Computed values

cubic Laves phase GdPt2 / vdW-DF2 (remark: in its own antiferromagnetic order) / net moment: 0.00 μB per atom [measured: saturation moment per atom 2.26 μB]